DFT results

| Crystal | Space group | Method | Result |
|---|---|---|---|
| Cs2TlZrOF5 | I4mm | r2SCAN | EFG Vzz (Cs) 3.80 ×10²¹ V/m²; η of the EFG at Cs 0.51; Cs NQCC (absolute value) 0.315 MHz; Cs NQR frequency ν_NQR (highest line) 0.066 MHz; EFG Vzz (Tl) -22.0 ×10²¹ V/m²; η of the EFG at Tl 0.00 |
| IrRh₂V | Ama2 | r2SCAN | EFG Vzz (V) 1.75 ×10²¹ V/m²; η of the EFG at V 0.88; V NQCC (absolute value) 2.20 MHz; V NQR frequency ν_NQR (highest line) 0.433 MHz |
| Al₃Co₂Y | Cmcm | r2SCAN | EFG Vzz (Y) -7.03 ×10²¹ V/m²; η of the EFG at Y 0.10; EFG Vzz (Co) -3.65 ×10²¹ V/m²; η of the EFG at Co 0.63; Co NQCC (absolute value) 37.1 MHz; Co NQR frequency ν_NQR (highest line) 7.61 MHz |
| MgSb₂Se₄ | C2/m | r²SCAN+rVV10 | EFG Vzz (Mg) 1.01 ×10²¹ V/m²; η of the EFG at Mg 0.27; Mg NQCC (absolute value) 4.86 MHz; Mg NQR frequency ν_NQR (highest line) 1.44 MHz; EFG Vzz (Sb) -2.10 ×10²¹ V/m²; η of the EFG at Sb 0.35 |
| AcB₃H₁₂ | Fm3̄c | r2SCAN | EFG Vzz (Ac) 0.00 ×10²¹ V/m²; EFG Vzz (B) -0.106 ×10²¹ V/m²; η of the EFG at B 0.00; B NQCC (absolute value) 0.104 MHz; B NQR frequency ν_NQR (highest line) 0.052 MHz; EFG Vzz (H) 1.76 ×10²¹ V/m² |
| Cu₂SiZr | Cmcm | r2SCAN | EFG Vzz (Cu) -1.25 ×10²¹ V/m²; η of the EFG at Cu 0.92; Cu NQCC (absolute value) 6.65 MHz; Cu NQR frequency ν_NQR (highest line) 3.76 MHz; EFG Vzz (Zr) -3.35 ×10²¹ V/m²; η of the EFG at Zr 0.86 |
| C₁₄H₁₂ClNO₂S | P1̄ | r²SCAN+rVV10 | EFG Vzz (N) -6.55 ×10²¹ V/m²; η of the EFG at N 0.39; N NQCC (absolute value) 3.24 MHz; N NQR frequency ν_NQR (highest line) 2.74 MHz; EFG Vzz (S) -23.3 ×10²¹ V/m²; η of the EFG at S 0.77 |
| anti-K2NiF4-type Ca₄OSb₂ | - | r²SCAN+rVV10 | EFG Vzz (Sb) -2.96 ×10²¹ V/m²; η of the EFG at Sb 0.00; Sb NQCC (absolute value) 38.9 MHz; Sb NQR frequency ν_NQR (highest line) 11.7 MHz; EFG Vzz (O) 3.22 ×10²¹ V/m²; η of the EFG at O 0.00 |
| La5PtTe2 | Pbam | r²SCAN+rVV10 | EFG Vzz (Te) -3.11 ×10²¹ V/m²; η of the EFG at Te 0.59 |
| CdCl₆RbTl | P312 | r²SCAN+rVV10 | EFG Vzz (Rb) -1.87 ×10²¹ V/m²; η of the EFG at Rb 0.00; Rb NQCC (absolute value) 6.05 MHz; Rb NQR frequency ν_NQR (highest line) 3.03 MHz; EFG Vzz (Tl) -0.30 ×10²¹ V/m²; η of the EFG at Tl 0.00 |
| As₂BaMgSr | Cmc2₁ | r²SCAN+rVV10 | EFG Vzz (Ba) 9.61 ×10²¹ V/m²; η of the EFG at Ba 0.58; Ba NQCC (absolute value) 54.8 MHz; Ba NQR frequency ν_NQR (highest line) 28.9 MHz; EFG Vzz (Sr) 4.32 ×10²¹ V/m²; η of the EFG at Sr 0.02 |
| BaIn₂Ir₄Sn₄ | I4̄2m | r2SCAN | EFG Vzz (Ba) 12.5 ×10²¹ V/m²; η of the EFG at Ba 0.00; Ba NQCC (absolute value) 71.3 MHz; Ba NQR frequency ν_NQR (highest line) 35.7 MHz; EFG Vzz (In) -22.2 ×10²¹ V/m²; η of the EFG at In 0.58 |
| H₄LiO₁₄P₄V | P1̄ | r²SCAN+U+rVV10 | EFG Vzz (Li) -0.24 ×10²¹ V/m²; η of the EFG at Li 0.92; Li NQCC (absolute value) 0.228 MHz; Li NQR frequency ν_NQR (highest line) 0.129 MHz; EFG Vzz (V) -6.01 ×10²¹ V/m²; η of the EFG at V 0.39 |
| Ba₂Pd₃Zn | Pmm2 | r2SCAN | EFG Vzz (Zn) 8.63 ×10²¹ V/m²; η of the EFG at Zn 0.06; Zn NQCC (absolute value) 25.5 MHz; Zn NQR frequency ν_NQR (highest line) 7.63 MHz |
| Cu₃Ni₃Se₈ | R3̄m | r2SCAN | EFG Vzz (Ni) -1.89 ×10²¹ V/m²; η of the EFG at Ni 0.33; Ni NQCC (absolute value) 7.40 MHz; Ni NQR frequency ν_NQR (highest line) 3.76 MHz |
| BaCu₄O₄ | P4/nbm | r²SCAN+U | EFG Vzz (Ba) -1.47 ×10²¹ V/m²; η of the EFG at Ba 0.00; Ba NQCC (absolute value) 8.41 MHz; Ba NQR frequency ν_NQR (highest line) 4.21 MHz; EFG Vzz (O) -8.69 ×10²¹ V/m²; η of the EFG at O 0.24 |
| N₃SbSc₄ | P6₃/mmc | r2SCAN | EFG Vzz (Sb) -26.9 ×10²¹ V/m²; η of the EFG at Sb 0.00; Sb NQCC (absolute value) 354 MHz; Sb NQR frequency ν_NQR (highest line) 106 MHz |
| ordered In₀.₅Ga₀.₅F₂ | Cmcm | r2SCAN | EFG Vzz (In) 1.36 ×10²¹ V/m²; η of the EFG at In 0.46; In NQCC (absolute value) 25.4 MHz; In NQR frequency ν_NQR (highest line) 4.15 MHz; EFG Vzz (Ga) -6.33 ×10²¹ V/m²; η of the EFG at Ga 0.02 |
| PtS₂Se₄Ta₂ | C2/m | r²SCAN+rVV10 | EFG Vzz (Ta) -11.5 ×10²¹ V/m²; η of the EFG at Ta 0.96; Ta NQCC (absolute value) 884 MHz; Ta NQR frequency ν_NQR (highest line) 171 MHz; EFG Vzz (S) 7.45 ×10²¹ V/m²; η of the EFG at S 0.77 |
| Al₅Sc₄Zn₂ | P2/m | r2SCAN | EFG Vzz (Zn) 4.86 ×10²¹ V/m²; η of the EFG at Zn 0.49; Zn NQCC (absolute value) 14.3 MHz; Zn NQR frequency ν_NQR (highest line) 4.13 MHz |
| RbAgSrCl4 | P21/m | r²SCAN+rVV10 | EFG Vzz (Rb) -3.26 ×10²¹ V/m²; η of the EFG at Rb 0.42; Rb NQCC (absolute value) 10.5 MHz; Rb NQR frequency ν_NQR (highest line) 5.42 MHz; EFG Vzz (Ag) -5.40 ×10²¹ V/m²; η of the EFG at Ag 0.36 |
| AgIn(SO4)2 | C2/m | r2SCAN | EFG Vzz (Ag) -5.69 ×10²¹ V/m²; η of the EFG at Ag 0.59; EFG Vzz (In) 1.26 ×10²¹ V/m²; η of the EFG at In 0.93; In NQCC (absolute value) 23.6 MHz; In NQR frequency ν_NQR (highest line) 3.64 MHz |
| Cl₂Cs₃I₅Sn₂ | I4/mmm | r²SCAN+rVV10 | EFG Vzz (Sn) -0.169 ×10²¹ V/m²; η of the EFG at Sn 0.00; EFG Vzz (Cl) 7.51 ×10²¹ V/m²; η of the EFG at Cl 0.00; Cl NQCC (absolute value) 14.8 MHz; Cl NQR frequency ν_NQR (highest line) 7.41 MHz |
| Pt₁₂ScY₃ | P4/mmm | r2SCAN | EFG Vzz (Sc) -0.29 ×10²¹ V/m²; η of the EFG at Sc 0.00; Sc NQCC (absolute value) 1.52 MHz; Sc NQR frequency ν_NQR (highest line) 0.326 MHz |
| Br₈CrFe₂ | Cm | r²SCAN+U+rVV10 | EFG Vzz (Cr) 0.51 ×10²¹ V/m²; η of the EFG at Cr 0.19; Cr NQCC (absolute value) 1.84 MHz; Cr NQR frequency ν_NQR (highest line) 0.923 MHz |
| As₄HfNiPd₃Zr₂ | Pm | r2SCAN | EFG Vzz (Hf) 13.4 ×10²¹ V/m²; η of the EFG at Hf 0.88; Hf NQCC (absolute value) 1091 MHz; Hf NQR frequency ν_NQR (highest line) 215 MHz; EFG Vzz (Ni) -2.33 ×10²¹ V/m²; η of the EFG at Ni 0.28 |
| C₂F₂O₅ | P4₁2₁2 | r²SCAN+rVV10 | EFG Vzz (C) -2.51 ×10²¹ V/m²; η of the EFG at C 0.33; EFG Vzz (F) 25.9 ×10²¹ V/m²; η of the EFG at F 0.28 |
| CuC2O2N2H10Cl2 | P-1 | r²SCAN+rVV10 | EFG Vzz (N) 10.7 ×10²¹ V/m²; η of the EFG at N 0.68; N NQCC (absolute value) 5.27 MHz; N NQR frequency ν_NQR (highest line) 4.84 MHz; EFG Vzz (Cu) -11.0 ×10²¹ V/m²; η of the EFG at Cu 0.18 |
| Cs2La2PaS6 | C2/m | r²SCAN+rVV10 | EFG Vzz (Cs) -11.0 ×10²¹ V/m²; η of the EFG at Cs 0.12; Cs NQCC (absolute value) 0.909 MHz; Cs NQR frequency ν_NQR (highest line) 0.194 MHz; EFG Vzz (La) 8.18 ×10²¹ V/m²; η of the EFG at La 0.02 |
| NbFe3Al2 | C2/m | r2SCAN | EFG Vzz (Nb) 1.01 ×10²¹ V/m²; η of the EFG at Nb 1; Nb NQCC (absolute value) 7.81 MHz; Nb NQR frequency ν_NQR (highest line) 1.19 MHz |
| Sr2InBiAs | P21/m | r²SCAN+rVV10 | EFG Vzz (In) 7.01 ×10²¹ V/m²; η of the EFG at In 0.99; In NQCC (absolute value) 131 MHz; In NQR frequency ν_NQR (highest line) 20.0 MHz; EFG Vzz (Bi) -80.9 ×10²¹ V/m²; η of the EFG at Bi 0.62 |
| Ba₄Co₃NbO₁₂ | P1 | r²SCAN+U | EFG Vzz (Nb) 2.90 ×10²¹ V/m²; η of the EFG at Nb 0.94; Nb NQCC (absolute value) 22.4 MHz; Nb NQR frequency ν_NQR (highest line) 3.46 MHz |